Computed values

formula, space group, system, method, calculated largest spacing between adjacent energy levels near the Fermi level [eV], calculated HOMO-LUMO energy gap ΔE_HL [eV], net spin magnetic moment per cell [μ_B], largest local magnetic moment (spin contribution) [μ_B], measured
Tl3TaS4, I-43m, "Mo substituting for Ta, 1 in 4", hybrid DFT (HSE06), 1.881, 0.607, 1, 0.773, undoped Tl3TaS4 (I-43m): optical gap 2.6 eV (optical transmittance edge)
lithium niobite (LiNbO₂), -, "Fe on the Nb site, substituted fraction x = 1/8", hybrid DFT (HSE06), 0.286, 0.000, 3, 3.448, -